| compound | symmetry | system | functional | remark | result |
|---|---|---|---|---|---|
| L11 PtCu | R3̄m, #166 | - | PBEsol | not checked against measurements | resistivity–mean free path product for transport along a, constant-λ approximation 6.71 ×10⁻¹⁶ Ω m²; ρ₀λ product along c (constant mean free path approximation) 14.5 ×10⁻¹⁶ Ω m²; direction-averaged ρ₀λ product (constant mean free path approximation) 8.17 ×10⁻¹⁶ Ω m² |
| monoclinic (P21/c) HfO2 with Al on 12.5% of the cation sites and compensating vacancies on 3.12% of the O sites, with the dopants filling adjacent cation planes in turn, normal to the polar phase's a axis | - | unstrained Hf₂₈Al₄O₆₂ supercell | HSE06 | not checked against measurements | shortest pseudocubic lattice parameter 5.113 Å; intermediate pseudocubic lattice constant 5.116 Å; maximum pseudocubic lattice parameter 5.257 Å |
| sublimation of Ta₄F₂₀ | - | molecular crystal in the C2/m structure, primitive cell of 1 formula unit | r2SCAN+rVV10//rev-vdW-DF2 | the same calculation in rev-vdW-DF2 missed its lab check on differences between like compounds | electronic energy change on sublimation (no vibrational terms) 177.5 kJ mol⁻¹; ΔH_subl at T = 298 K 172.7 kJ mol⁻¹ |
| free-standing (100) slab of tetragonal (P42/nmc) HfO₂ with 8 cation layers | - | indexed to lattice parameters 3.6, 3.6 and 5.2 Å, peroxo groups on both faces, from 3 added O per 37 Å² cell on each | LDA on r2SCAN+rVV10 geometries | not checked against measurements; it may have no barrier to the lower form; rough, as the bare film leaves this phase; only metastable | ΔE per O added as peroxide (from bare film + O₂, ΔE < 0 favourable) 0.321 eV |
| amorphous InGaZnO4 of low density (5.53 g/cm³) | - | O atom (bonded to 2 In and 1 Ga; 2.03 Å from the defect) at interstitial H (charge -1; as a hydroxyl; nearest metals In at 2.6 Å, Ga at 2.6 Å, Ga at 3.1 Å, In at 3.3 Å and Ga at 3.4 Å) | HSE06 on r2SCAN geometries | such values missed their lab check; a learned potential made the glass; metals trap two of the electrons, and in HSE06 such forms are almost never as stable as charge +1 | ¹⁷O NMR quadrupolar coupling parameter C_Q -3.36 MHz |
| HfAg | P4/nmm | r2SCAN structure | r2SCAN with spin–orbit coupling | - | Fermi velocity averaged over the Fermi surface 5.36 ×10⁵ m/s |
| CdS | P63mc | Se on S's site at the I2 stacking fault on (0001), charge 0 | PBEsol on r2SCAN geometries | not checked against measurements | segregation energy at the site closest to the fault plane (negative = bound) -0.008 eV |
| reaction W((CH3)3CN)2(N(CH3)2)2* + O* → W((CH3)3CN)2(CH3NCH2)(N(CH3)2)* + OH* on W(110) | - | - | r2SCAN+rVV10//rev-vdW-DF2 | the same calculation in rev-vdW-DF2 missed its lab check | activation energy relative to the separately adsorbed reactants 1.69 eV |
| 4H-silicon carbide | P6₃mc, #186 | boron-oxygen pair (B(C)–Oᵢ), 4H polytype, charge +2, spin 1/2, on the quasi-cubic site of C, about Cs symmetry, nucleus: Si with 4 C at 1.88 to 1.90 Å, 2.91 Å from the atom with the most spin | HSE06 | the isotropic part lacks core polarization | ²⁹Si A-tensor principal component of least magnitude 3.13 MHz; intermediate-magnitude principal value of the ²⁹Si hyperfine tensor 9.52 MHz; ²⁹Si principal hyperfine coupling constant of largest magnitude 10.5 MHz |
| *NH₃ + *F → *NH₂ + *HF on Mo(110) | - | - | rev-vdW-DF2 | - | length of the breaking N-H bond in the transition state 1.92 Å; H-F bond length in the transition state (forming bond) 0.97 Å; magnitude of the imaginary frequency at the transition state in the rigid-slab approximation 69 cm⁻¹; net Bader charge of the adsorbate at the transition state -0.62 e; zero-point vibrational energy correction to the forward reaction barrier -0.08 eV |
| 5-layer WSe₂ with AbA BaB AcA CbC BcB stacking | - | stacking listed bottom to top, anions in uppercase | rev-vdW-DF2 with spin-orbit coupling | not checked against measurements | difference in mean electrostatic potential at the atomic sites (layer 2 minus layer 1, counted from the bottom) 8.8 mV; difference in mean electrostatic potential at the atomic sites (layer 3 minus layer 2, counted from the bottom) -51.6 mV; difference in mean electrostatic potential at the atomic sites (layer 4 minus layer 3, counted from the bottom) -52.3 mV; difference in mean electrostatic potential at the atomic sites (layer 5 minus layer 4, counted from the bottom) -10.7 mV |
| amorphous In-Ga oxide (In:Ga = 1:5) | - | Ga atom (bonded to 6 O at 1.88 to 2.15 Å), defect-free, quenched sample 1 | HSE06 on r2SCAN geometries | such values missed their lab check; a learned potential made the glass | C_Q(⁷¹Ga) 12.0 MHz |
| CaAg | Cmcm, #63 | (001)-oriented single crystal, current in the (001) plane at 90° to [100], completely diffuse boundary scattering at the surfaces | r2SCAN + a Boltzmann size-effect model | not checked against measurements; its bulk resistivity comes from a calculation that missed its lab check | resistivity of a 5 nm wide square wire at 295 K 48.7 uOhm cm; resistivity of a 10 nm wide square wire at 295 K 31.4 uOhm cm; resistivity of a 20 nm wide square wire at 295 K 22.2 uOhm cm |
| clean NiAl(110) surface after uptake of 17.3 Br atoms/nm² | - | removal of one surface atom as Ni(g), 0.92 nm² supercell | r2SCAN+rVV10 | not checked against measurements; a rebuilt layer, which a real surface needn't reach; an upper bound | lowest removal energy found among the sites, with any ligands supplied by the surface 4.10 eV |
| amorphous MoO₃ slab with a surface OH density of 4.1 per nm², modeling the native oxide on molybdenum | - | reaction O-H* + MoOF4 → O-MoF4(OH)*, surface cell area 1.46 nm² | rev-vdW-DF2//r2SCAN+rVV10 | not checked against measurements; one patch of a glass that a learned potential made | ΔE_rxn (separated reactants → adsorbed products) -0.10 eV |
| amorphous mixed oxide of indium, gallium and zinc in the atomic proportions 1:3:6 | - | Zn atom (bonded to 4 O; 3.36 Å from the defect) at an O vacancy (charge +2; the missing O was bonded to 1 Ga and 3 Zn; nearest metals Zn at 2.2 Å, Ga at 2.5 Å, Zn at 2.6 Å, Zn at 2.7 Å and Zn at 3.4 Å) | LAK on r2SCAN geometries | such values missed their lab check; a learned potential made the glass | ⁶⁷Zn quadrupole coupling constant (C_Q) 38.1 MHz |
| β-ZrF4(100) with one added ZrF4 unit | - | reaction Zr* + 4 F* + 2 HCl(g) → ZrF2Cl2(g) + 2 HF(g) at the added Zr atom (originally bonded to 6 F), 1.54 nm² cell | ωB97M-V//r2SCAN+rVV10 | r2SCAN+rVV10 missed its lab check on which materials etch | energy of the overall reaction per atom removed 2.48 eV |
| alpha-silicon nitride | P31c, #159 | gadolinium substituting for silicon, Wyckoff 6c, CN = 4 (N), d_avg = 1.74 Å, μi = μi(elemental phase) | rev-vdW-DF2 with HSE06 band edges | not converged with the cell's size; the guest's 4f shell is frozen; not checked against measurements | defect formation enthalpy with the Fermi energy at midgap 2.15 eV; preferred defect charge q with the electron chemical potential at mid-gap -1 e |
| N/Cu(100) with 1.0 N atoms nm⁻² adsorbed on the originally clean surface | - | reaction 1/2 N2(g) → N(surface), 1.01 nm² supercell | RPBE//r2SCAN+rVV10 | r2SCAN+rVV10 missed its lab check | average reaction energy from zero to this coverage 0.99 eV |
| (001)-oriented polar orthorhombic Hf₀.₅Zr₀.₅O₂ film (space group Pca2_1) between two short-circuited RhAl(110) electrodes | - | 8 cation layers thick, ordered alloy, CsCl-type RhAl strained to match the film, abrupt interfaces, single domain, polarization relative to cubic fluorite | RPBE on r2SCAN+rVV10 geometries | the same calculation in HSE06 missed its lab check | electron barrier Φe at the interface with negative bound polarization charge 1.44 eV; n-type Schottky barrier with polarisation pointing towards the interface 1.82 eV; hole barrier height for polarization directed away from the interface 2.73 eV; hole injection barrier at the electrode to which the polarization points 2.34 eV |
| substitutional fluorine impurity (F_O) in amorphous In-Ga-Zn-O of composition In:Ga:Zn = 5:1:3 | - | O site with Zn–O = 2.06 Å and In–O = 2.09, 2.12, 2.46 Å before defect formation | DD-PBE0 | a learned potential made the glass; not checked against measurements; one site in one model | (+/-) charge transition level below the CBM -0.61 eV |
| the gas-phase dissociation CuCp(PF3) → Cu(PF3) + Cp | - | - | PBE0-D3(BJ)//ωB97X-D3(BJ) | not checked against measurements | BDE(0 K) 3.76 eV |
| the reaction 7 CuAl2(s) + Al(C2H5)3(g) → 2 Al4C3(s) + 7 CuAl(s) + 15/2 H2(g) | - | - | RPBE//rev-vdW-DF2 | this method missed its lab check, putting depositions too far uphill | electronic energy of reaction 1.91 eV; Gibbs reaction energy at 200 °C, all gases at 1 bar each -2.39 eV; Gibbs reaction energy at 300 °C, all gases at 1 bar each -2.96 eV; Gibbs reaction energy at 400 °C, all gases at 1 bar each -3.54 eV |
| first intermediate species in the mechanism by which H₂F₃⁻ splits the Si–O linkage of Si(OH)₃–OSiH₃ (a molecular cluster model of SiO₂) in water | - | 3 further explicit waters, etchant at 1 mol/L, associative path; at this point: adduct | B3LYP-D4/C-PCM | - | r(Si–O_leaving) 1.655 Å; new Si–F bond length 1.719 Å; bond angle between the newly attached and departing groups 93 deg |